1. tetragonal Ca2GaPt4Zn3 (P-4m2, No. 115), neutral Zn-site vacancy (4-fold site), 30-atom host supercell: r2SCAN mean outward shift of the defect site's first shell of neighbours -0.107 Å, largest shift of a host atom 0.111 Å
2. tetragonal Ba2SrZn (P4mm, No. 99): PBEsol formation energy -0.06 eV per atom
3. chalcopyrite-ordered AsGa2Sb, As-site Se, 1-in-8 replacement: SevenNet-l3i5 (machine-learned potential) substitution energy -0.08 eV
4. orthorhombic Ga3GeLa3 (Imm2, No. 44), neutral antisite Ga on the Ge sublattice, 35 atoms per supercell, pure elements as reference: PBEsol formation energy 0.44 eV
5. tetragonal RbBC4N4 (rubidium tetracyanoborate) (I41/a, No. 88), neutral Rb-site vacancy, 40-atom host supercell: r²SCAN+D3(BJ)-ATM net spin moment of the cell 1 μB, largest spin moment on one atom 0.031 μB
6. monoclinic GaGeMg2(010) surface (P21/m, No. 11), 7.9 Å thin film: PBEsol density of states within about 0.2 eV of the Fermi level 0.424 states/eV per atom
7. Hf2NbCN2 (I4mm), (100) surface, 9.5 Å film: HSE06 work function 3.20 eV
8. tetragonal Ca2Ga3Ir4Zn (P-4m2, No. 115): r2SCAN lattice constant a 4.180 Å, lattice constant c 10.31 Å
9. tetragonal InPd12Sb3 (P4/mmm, No. 123), neutral antisite In on the Pd sublattice (site 4 of 5), 32 atoms per supercell, pure elements as reference: PBEsol formation energy 0.57 eV
10. cubic H4KRb3 (Pm-3m, No. 221), neutral K-site vacancy, 32 atoms per supercell, pure elements as reference: HSE06 (remark: doubtful: it includes the strain energy of another functional's geometry) formation energy 3.32 eV
11. Y3ZrO (R-3m), Hf substituting for Zr, 1 in 7: r2SCAN lattice constant a 6.848 Å, lattice constant c 8.381 Å, mean distance from the doped site to its 12 nearest neighbours 3.415 Å, change in volume per atom -0.143 %
12. orthorhombic SSe6Zn7 (Imm2, No. 44), neutral Zn-site vacancy (site 3 of 4), 28-atom host supercell: PBEsol (remark: doubtful) net spin moment of the cell 0.249 μB, largest spin moment on one atom 0.069 μB
13. tetragonal Mo5Nb4Ti(101) surface (P4/mmm, No. 123), 12.5 Å thin film: r2SCAN mean distance to the nearest neighbour 2.658 Å, distance between the film's outermost nuclei 11.63 Å, shortest distance between two atoms 2.401 Å
14. PtGe2 (Pnnm): WC density of states within about 0.4 eV of the Fermi level 0.371 states/eV per atom
15. hexagonal Mg3YZn3(0001) surface (P63/m, No. 176), 9.1 Å thin film: PBEsol calculated band gap 0.00 eV
16. orthorhombic As2CaFeRh (F222, No. 22): PBEsol volume 16.9 Å³ per atom
17. monoclinic Ag5Pd4 (C2/m, No. 12), Pd-site In (next to 8 Ag and 4 Pd), 1-in-16 replacement: r2SCAN lattice constant a 8.922 Å, lattice constant b 4.047 Å, lattice constant c 8.505 Å, mean distance from the doped site to its 12 nearest neighbours 2.860 Å, change in volume per atom 0.832 %
18. MgCuP (F-43m), (110) surface, 4.1 Å film: N12-SX (remark: doubtful: it includes the strain energy of another functional's geometry) surface energy 0.75 J/m²
19. orthorhombic CaGaRhY(010) surface (Amm2, No. 38), 4.0 Å thin film: PBEsol density of states within about 0.2 eV of the Fermi level 0.735 states/eV per atom
20. orthorhombic C5Ti3Zr2 (Immm, No. 71): rev-vdW-DF2 density of states within about 0.4 eV of the Fermi level 0.167 states/eV per atom
21. hexagonal CuGaGeZr6 (P-6, No. 174): PET-OMat-S (machine-learned potential) volume 20.2 Å³ per atom
22. monoclinic Al2CuMo4Nb (Pm, No. 6): HSE06 density of states within about 0.4 eV of the Fermi level 0.407 states/eV per atom
23. Sc3PtNi2 (P4/mmm): PBEsol (remark: without LO-TO splitting) highest zone-center phonon 266 cm⁻¹
24. A15 triniobium aluminide: PBEsol density of states within about 0.4 eV of the Fermi level 1.256 states/eV per atom
25. Ca2AgGaN (P21/m): MACE-MPA-0 (machine-learned potential) lowest optical phonon at the zone centre (negative if imaginary) 63.73 cm⁻¹
26. rhombohedral InPSZn(11-20) surface (R3m, No. 160), 12.0 Å thin film: r²SCAN+D3(BJ) ionization energy 5.71 eV
27. TaZn3 (P63/mmc), (0001) surface, 20.0 Å film: optB86b-vdW (remark: doubtful: it includes the strain energy of another functional's geometry) surface energy 2.00 J/m²
28. orthorhombic N3WY(001) surface (Cmcm, No. 63), 12.0 Å thin film: r2SCAN calculated smallest direct gap 2.083 eV
29. monoclinic Ge4SSe4Sn (Cm, No. 8), neutral Se-site vacancy (site 4 of 4), 30-atom host supercell: LDA calculated widest gap near the Fermi level 0.234 eV, calculated gap between filled and empty levels 0.234 eV
30. orthorhombic O8Ti2VW (Cmmm, No. 65): r2SCAN (remark: not the ground state) magnetic moment 0.25 μB per atom
31. monoclinic RhS2Sb3Se6 (C2/m, No. 12): rMS-RPBEl density of states within about 0.4 eV of the Fermi level 0.379 states/eV per atom
32. orthorhombic BC3Hf2 (Imm2, No. 44): r2SCAN volume 9.5 Å³ per atom